First-principles data

formula, symmetry, case, method, remark, result, observed
Al7P2As3Sb2, R3m, "neutral Al vacancy (site 4 of 7), 56-atom cell", rMS-RPBEl, "doubtful: the moment doesn't fit the electron count, so bands are partly filled on this k-mesh", total magnetization of the cell 1.447 μB; highest spin moment of any atom 0.172 μB, -
HKO, P2₁/c, -, HSEsol, -, calculated bandgap 5.48 eV, -
AgBaF₆, C2/m, -, PBEsol, without LO-TO splitting, highest optical phonon frequency at Γ 555 cm⁻¹, -
CoSI, C2/m, -, evGW0@r²SCAN, -, calculated smallest direct gap 1.380 eV, -
Br₄K₂Te, I4/mmm, -, HSE06, -, ΔHf -1.26 eV atom⁻¹, -
Cl₅CoTl₃, I4/mcm, "neutral Tl interstitial (Tlᵢ), 36 atoms per supercell, pure elements as reference", PET-OMat-S (machine-learned potential), -, formation energy E_f 0.08 eV, -
AlMn₂Zn, P4/mmm, -, MACE-MPA-0 (machine-learned potential), -, average volume per atom 13.3 Å3/atom, -
Hf₅Te₄, I4/m, "Ag dopant on a Hf site (Ag_Hf) (13-fold site), substituted fraction x = 1/15", N12, -, density of states N(E) averaged over approximately EF ± 0.4 eV 0.627 states/eV per atom, -
UV2, Fd-3m, "Lu substituting for U, 1 in 8", r²SCAN+rVV10, -, substitution energy E_sub 0.60 eV, -
half-Heusler lithium zinc arsenide, -, "(110)-oriented surface, slab thickness = 16.6 Å", PBEsol, -, calculated smallest direct gap 0.789 eV, bulk LiZnAs (F-43m): band gap = 1.51 eV
CuO₅Ti₂, C2/c, "neutral Cu vacancy (V_Cu), calculated in a cell of 32 atoms", HSE06, -, calculated width of the largest electronic gap close to EF 0.759 eV; calculated gap between the highest occupied and lowest unoccupied levels 0.406 eV; total magnetization of the cell 1 μB; highest spin moment of any atom 0.982 μB, -
IrLaSb, P31m, "neutral Sb-on-Ir antisite defect (Sb_Ir) (next to 6 La and 3 Sb), calculated in a cell of 27 atoms", r2SCAN, -, mean outward relaxation of the nearest neighbours around the defect 0.131 Å; largest displacement magnitude among host-lattice atoms 0.497 Å, -
Ru5Rh, P-6m2, "(11-20) surface, 6.7 Å film", SOGGA, doubtful: it includes the strain energy of another functional's geometry, γ_surf 3.88 J m-2, -
NaBeP, P63/mmc, "(11-20) surface, 7.3 Å film", r2SCAN, -, conduction band minimum below the vacuum level 2.64 eV, -
Pd₂S₂Y₇, Imm2, "(010)-oriented surface, slab thickness = 7.4 Å", HSE06, -, calculated bandgap 0.00 eV, -
N₄NbZr₃, R3̄m, -, SG4, -, density of states N(E) averaged over approximately EF ± 0.4 eV 0.363 states/eV per atom, -
Hf2Pt3Pd, -, "(110) film, about 7 Å thick, with Au for the outermost Pd", r2SCAN, doubtful, density of states N(E) averaged over approximately EF ± 0.2 eV 0.455 states/eV per atom, -
B₂Co₃Sr, P6/mmm, "neutral B vacancy (V_B), calculated in a cell of 36 atoms", PBEsol+DMFT, -, maximum PM-phase persistent d-shell moment 0.176 μB; max. d-shell μ_inst 1.386 μB, -
Nb2Co3Sn, P63/mmc, "(10-10) surface, 4.3 Å film", r2SCAN, -, net magnetization 0.87 μ_B/atom, -
La₅Ru₂Zn, Fmmm, "Hf dopant on a La site (Hf_La) (3-fold site), substituted fraction x = 1/20", MS-PBEl, doubtful: it includes the strain energy of another functional's geometry, substitution energy E_sub 0.50 eV, -
LaYS2, R-3m, "neutral La vacancy, 28-atom cell", MS0, -, density of states N(E) averaged over approximately EF ± 0.4 eV 0.406 states/eV per atom, -
niobium diarsenide (NbAs₂), C2/m, "(100)-oriented surface, slab thickness = 4.1 Å", HSE06, -, WF 5.06 eV, -
HfTiZnGa, I-4m2, "(100) surface, 6.2 Å film", PBEsol, -, γ_surf 1.84 J m-2, -
hexagonal diamond silicon, -, "substitutional F (F_Si), substituted fraction x = 1/36", r²SCAN0, doubtful, total magnetization of the cell 0.250 μB; highest spin moment of any atom 0.027 μB, -
Ba₂HIO, -, "(100) slab, ca. 12 Å thick, in the ordered crystal's own setting, outermost Ba sites occupied by Sr", r2SCAN, -, E_vac − E_VBM 5.17 eV, -
Cu₂MgO₈P₂, C2, "neutral Cu vacancy (V_Cu) (site 1 of 2), calculated in a cell of 52 atoms", HSE06, "doubtful: the moment doesn't fit the electron count, so bands are partly filled on this k-mesh", calculated width of the largest electronic gap close to EF 1.937 eV; calculated gap between the highest occupied and lowest unoccupied levels 0.000 eV; total magnetization of the cell 5.5 μB; highest spin moment of any atom 0.827 μB, -
CGe₂Si₃, Cmc2₁, -, r2SCAN, -, theoretical density 3.989 g cm⁻³; mean distance to the closest neighbouring atom 2.074 Å; length of lattice vector a 10.87 Å; b-axis length 6.256 Å; c-axis length 5.915 Å; average distance from C to its 4 nearest neighbors 1.935 Å, -
CrMn₄W, F4̄3m, "Ni dopant on a Cr site (Ni_Cr), substituted fraction x = 1/4", LDA, -, density of states N(E) averaged over approximately EF ± 0.4 eV 1.282 states/eV per atom, -
Au3Cu2, I4/mmm, "(110) surface, 8.0 Å film", MACE-MPA-0 (machine-learned potential), -, γ_surf 0.97 J m-2, Cu0.4Au0.6 (alloy): mean surface energy = 0.91 J/m² (1123 K)
AlFe₂Ta, P4/mmm, "neutral Ta-on-Al antisite defect (Ta_Al), calculated in a cell of 32 atoms", OFR2, "doubtful: the moment doesn't fit the electron count, so bands are partly filled on this k-mesh", calculated gap between the highest occupied and lowest unoccupied levels 0.000 eV, -
La5AgSn2, I4/mmm, "neutral La-on-Ag antisite, 32-atom cell, from the pure elements", r2SCAN, -, formation energy E_f -0.67 eV, -
AgBaPdZn, R3m, "(112̄0)-oriented surface, slab thickness = 4.5 Å", PBEsol, doubtful, WF 3.45 eV, -